Computed values

PBEsol gives SnCuAg (space group Cc) (at the lattice parameters of AgCuAl) a computed band gap of 0.00 eV. LDA gives Ga2PtPdCa (space group I-4m2) (at the lattice parameters of CaPdCuGa2) (remark: doubtful: it relaxed to a cell whose proportions differ from the given one's by over 8%) a computed band gap of 0.00 eV. HSE06 gives Ga2Co (space group P4/mmm) (-2% biaxial strain parallel to (110)) a computed band gap of 0.00 eV. vdW-DF-cx predicts that Lu4N2O3 (space group C2/m) (at the lattice parameters of La4N2O3) has a computed band gap of 1.41 eV. HSE06 predicts that Pt10RhIr (space group I4/mmm) has a computed band gap of 0.00 eV. HSE06 gives BeCN2 (space group I-42d) a computed band gap of 5.80 eV. v2-sregTM predicts that Ti3S4Te2 (space group P3m1) (at the lattice parameters of Zr3S4Te2) has a computed band gap of 0.00 eV. Measurements on unstrained Ga0.2In0.8P (alloy, F-43m) find a band gap of 1.54 eV (single crystal, 300 K, direct, absorption). LDA predicts that In4GaP5 (space group I-4) (-1.5% uniaxial strain along [100]) has a computed band gap of 0.66 eV. HISS gives PdZr2Sb3 (space group P-4m2) a computed band gap of 0.00 eV. v2-sregTM gives PbFeCo2 (space group Fm-3m) a computed band gap of 0.00 eV. PBEsol gives Pt2CsFr3H4 (space group Amm2) (-1.5% biaxial strain parallel to (100)) a computed band gap of 1.31 eV. PBEsol predicts that ordered Mg0.75Cd0.25O (space group Pmmm) (-0.75% axial strain in the [100] direction) has a computed band gap of 1.86 eV. WC gives LaCaSi2 (space group Amm2) a computed band gap of 0.00 eV. HSE06 gives Fr2AsCl5 (space group I4mm) a computed band gap of 4.18 eV. HSE06 gives Cd2BeS3 (space group P-3m1) a computed band gap of 1.23 eV. r2SCAN-L gives GaPtYCa (space group Amm2) a computed band gap of 0.00 eV. HSE06 gives Sc2MgGeO6 (space group P-3m1) (+0.8% biaxial strain parallel to (0001)) a computed band gap of 0.74 eV. HSE06 predicts that CuWTi2 (space group P4/mmm) (at the lattice parameters of Ti2WAl) has a computed band gap of 0.00 eV. rev-vdW-DF2 gives WTe3Se8 (space group R-3m) a computed band gap of 0.00 eV. r2SCAN predicts that BeKAs (space group P-6m2) has a computed band gap of 1.31 eV. HSE06 predicts that AuPd2 (space group I4/mmm) has a computed band gap of 0.00 eV. rMS-RPBEl gives ordered Mo0.75W0.25N (space group P-6m2) a computed band gap of 0.00 eV. r2SCAN+SOC gives Y6C2NO3 (space group C2/m) a computed band gap of 0.00 eV. r2SCAN predicts that AlAu2Ta (space group P6_3/mmc) (at the lattice parameters of ZrAu2Al) has a computed band gap of 0.00 eV. PBEsol+SOC predicts that Sn3PtBa (space group I4mm) has a computed band gap of 0.00 eV. HSE06 gives Mg2Li2AsP (space group P-4m2) (periodic 1/1 multilayer) a computed band gap of 1.92 eV. r2SCAN+SOC predicts that AlZnTa (space group P4/nmm) has a computed band gap of 0.00 eV. In the lab, Si0.8Ge0.2 (alloy, amorphous) shows an optical gap of 1.62 eV (film, hydrogenated (a-Si1-xGex:H), glow discharge). HSE12 predicts that GeSi4 (space group Imma) has a computed band gap of 1.27 eV. DSH+SOC gives La2S2BrI (space group Pmm2) a computed band gap of 4.81 eV. PBEsol gives half-Heusler TiPtGe (space group F-43m) (at 5 GPa) a computed band gap of 0.91 eV. HSE06 predicts that TiSi3C4 (space group P3m1) (at 7.5 GPa) has a computed band gap of 1.74 eV. TM gives Zn2SnSiN4 (space group I-4) (+2% biaxial strain in the (001) plane) a computed band gap of 1.36 eV.